First-principles data

WFe5Al2 (I4/mmm) by DFT-r2SCAN → bulk modulus B0 135 GPa
C5H9O4PS (Pna21) by r²SCAN+rVV10 → mean C Bader volume 7.0 Å^3, mean H Bader volume 5.7 Å^3, mean P Bader volume 4.4 Å^3, mean O Bader volume 14.8 Å^3, mean S Bader volume 36.0 Å^3
monoclinic AgGa₃Sn (P2₁/m) by DFT-r2SCAN → atomic volume 20.6 Å³ per atom
BaSr2Ge3O9 (P-1) by r²SCAN with spin–orbit coupling → spin splitting ΔEVB 0.00 meV, α (VB spin splitting) 0.00 eV Å, magnitude of the conduction-band spin splitting 0.00 meV, conduction-band spin-splitting constant α 0.00 eV Å
monoclinic Ta₇Te₁₂ (C2/m) by r²SCAN+rVV10 → NN Ta–Te separation 2.75 angstrom
tetragonal Rb₃Ge₂I₇ (I4/mmm) by r²SCAN+rVV10 → electric field gradient Vzz at Ge 0.082 ×10²¹ V/m², EFG asymmetry parameter η at the Ge site 0.00, magnitude of CQ(Ge) 0.387 MHz, highest Ge NQR frequency 0.064 MHz
tetragonal SrZrO3 (I4/mcm) by DFT-r2SCAN → ρ_calc 5.41 g/cc [experimental value: density 5.3 g/cm³ (tetragonal perovskite, 1173 K, theoretical density)]
trigonal CsNaPbCl₆ (P312) by r²SCAN+rVV10 → electron DOS effective mass 2.0 mₑ, NC (300 K) 7.3e+19 cm⁻³, splitting between the lowest and second-lowest conduction bands 4.60 eV, effective mass of a hole (m*h) 29 mₑ, hole DOS effective mass 29 mₑ, 300 K effective density of valence-band states NV 3.9e+21 cm⁻³